Calculated properties

At the r2SCAN+rVV10 level, a free-standing (100) film of 6 cation layers cut from antipolar orthorhombic (Pbca) ZrO2 (indexed on a 10.1 × 5.3 × 5.1 Å cell, 2×1 cell, bare) (remark: not checked against measurements; the k-mesh can miss a band edge) shows an E$_{ea}$ relative to the bulk conduction-band edge (mean of both sides) of 3.87 eV.
According to HSE06 on r2SCAN+rVV10 geometries, a free-standing (100) film of 6 cation layers cut from monoclinic (P21/c) Hf0.5Zr0.5O2 (Hf and Zr in alternate planes, with 1 × (3 O replaced by 2 N) on each face per 27 Å² cell) (remark: not checked against measurements; the k-mesh can miss a band edge) has an E$_{ea}$ relative to the bulk conduction-band edge (mean of both sides) of 1.19 eV.
At the r2SCAN+rVV10 level, a Pca2_1 HfO$_{2}$ (011) slab in vacuum (6 cation layers) (polarized along c, with F⁻ adsorbates on the positive surface and fluorine substituted for oxygen on the negative, each at a coverage of 1 per 37 Å²) (remark: not checked against measurements; the k-mesh can miss a band edge) shows a depth of the bulk conduction band minimum below the vacuum level of the positive polar face of 3.68 eV and an electron affinity from the bulk CBM at the negative polar surface of 1.72 eV.
At the one-shot HSE06 on r2SCAN+rVV10 orbitals and geometries level, a free-standing ($\bar{2}$01) nanosheet of β-Ga$_{2}$O$_{3}$ (C2/m) containing 6 layers of cations (indexed on a 12.2 × 3.0 × 5.8 Å cell, 2×1 cell, with 1 × (O replaced by 2 F) on each face per 45 Å² cell) (remark: not checked against measurements; the k-mesh can miss a band edge) shows an E$_{ea}$ relative to the bulk conduction-band edge (mean of both sides) of 6.29 eV.
According to r2SCAN+rVV10, a free-standing (001) film of 6 cation layers cut from α-PbO2-type (Pbcn) TiO2 (indexed on a 4.5 × 5.5 × 4.9 Å cell, bare) (remark: not checked against measurements; the k-mesh can miss a band edge) has an E$_{ea}$ relative to the bulk conduction-band edge (mean of both sides) of 4.39 eV.
At the one-shot HSE06 on r2SCAN+rVV10 orbitals and geometries level, an isolated slab of 2 cation layers cleaved from bulk α-Al$_{2}$O$_{3}$ (corundum, R$\bar{3}$c) along the (11$\bar{2}$0) plane (indexed with a = 4.8 Å, b = 4.8 Å, c = 13.0 Å, no adsorbates) (remark: not checked against measurements; it may have no barrier to the lower form; only metastable; the k-mesh can miss a band edge) shows an E$_{ea}$ relative to the bulk conduction-band edge (mean of both sides) of 1.10 eV.
According to one-shot HSE06 on r2SCAN+rVV10 orbitals and geometries, a free-standing (100) film of 5 cation layers cut from body-centred tetragonal (P42/mnm) GaN (indexed with a = 5.5 Å, b = 5.5 Å, c = 3.2 Å, no adsorbates) (remark: not checked against measurements; the k-mesh can miss a band edge) has an E$_{ea}$ relative to the bulk conduction-band edge (mean of both sides) of 3.33 eV.
According to r2SCAN+rVV10, a freestanding (101)-oriented rutile SnO$_{2}$ (P42/mnm) film 6 cation layers thick (without adsorbed species) (remark: not checked against measurements; the k-mesh can miss a band edge) has an E$_{ea}$ relative to the bulk conduction-band edge (mean of both sides) of 6.01 eV.
At the one-shot HSE06 on r2SCAN+rVV10 orbitals and geometries level, a freestanding (11$\bar{2}$0)-oriented film of wurtzite ZnO (P63mc, 8 cation layers thick) (without adsorbed species) (remark: not checked against measurements; the k-mesh can miss a band edge) shows an E$_{ea}$ relative to the bulk conduction-band edge (mean of both sides) of 4.75 eV.
At the HSE06 on r2SCAN+rVV10 geometries level, an unsupported MgO(210) film (NaCl structure, Fm-3m, 9 cation layers) (without adsorbed species) (remark: not checked against measurements; the k-mesh can miss a band edge) shows an E$_{ea}$ relative to the bulk conduction-band edge (mean of both sides) of -0.41 eV.